Task: estimate the PBEsol ΔSCF on r2SCAN geometries result for Pb incorporated on the Mg sublattice in periclase (magnesium oxide) (charge 0, atom: O with 5 Mg at 1.95 to 2.16 Å and 1 Pb at 2.34 Å, 2.3 Å from the defect) (remark: such values missed their lab check).
Answer: core-level O 1s binding-energy shift (relative to the perfect crystal) -0.51 eV

Task: estimate the HSE06 ΔSCF on r2SCAN+rVV10 geometries result for an O atom (bonded to C, and to Hf of the surface) of intact adsorbed EtCOOH on clean monoclinic HfO2(-111) surface (at a coverage of 0.76/nm²) (remark: not checked against measurements; at best metastable, as a reacted form is lower; a bond of the surface opens).
Answer: core-level O 1s binding-energy shift (relative to O bonded to C in gaseous EtCOOH) -1.69 eV